{"compound": "rutile GeO₂", "system": "Mnᵢ defect", "method": "DD-RSH-CAM", "distance from the Mn atom to its nearest neighbour, O (charge +5) [Å]": 1.78, "distance from the Mn atom to its nearest neighbour, O (charge +4) [Å]": 1.78, "distance from the Mn atom to its nearest neighbour, O (charge +3) [Å]": 1.78, "distance from the Mn atom to its nearest neighbour, O (charge +2) [Å]": 1.91, "distance from the Mn atom to its nearest neighbour, O (charge +1) [Å]": 1.87}